First-principles data

compound & system & theory & remark & total Bader charge summed over the adsorbate atoms, net of nuclear charge [e] & Δφ upon adsorption [eV] \\
\hline
SiH3(NEt2) adsorbed on Ru(0001), with a quarter layer of O in hcp hollows (2×2) & molecular adsorption, coverage 0.99 nm⁻² & r²SCAN+rVV10 & at best metastable, as a reacted form is lower in r2SCAN+rVV10 & 0.16 & -0.95 \\